r2SCAN meta-GGA predicts that BiY2TlO7 [C2221] has a magnetization M of 0.00 Bohr magnetons per atom.

r2SCAN meta-GGA gives ZnGeO3 [P3112] a magnetization M of 0.00 Bohr magnetons per atom.